First-principles data

According to r²SCAN+rVV10, C5H6N2O2S (space group P-1) has an E_f of -0.33 eV per atom.
At the DFT (r2SCAN) level, MgPd2Ga4 intermetallic (space group P4_2/mnm, no. 136) shows an E_f of -0.42 eV per atom.
At the DFT (r2SCAN) level, the strontium indium aluminum oxide Sr3InAlO6 (space group R-3c, no. 167) shows an E_f of -2.85 eV per atom.
According to r²SCAN+rVV10, Na2Mg2(C2O4)3·2H2O (space group P2_1/c, no. 14) has an E_f of -1.62 eV per atom.
At the DFT (r2SCAN) level, the sodium technetium oxide Na3TcO5 (space group P3_121, no. 152) shows an E_f of -1.77 eV per atom.
According to DFT (r2SCAN), Pr6N3S4Cl (space group Pnma, no. 62) has an E_f of -2.06 eV per atom.
At the r²SCAN+rVV10 level, the cesium uranium sulfide CsU2S4 (space group P2/m, no. 10) shows an E_f of -1.79 eV per atom.
According to DFT (r2SCAN), the terbium zirconium nickel arsenide Tb5Zr3Ni16As12 (space group P-62m, no. 189) has an E_f of -0.90 eV per atom.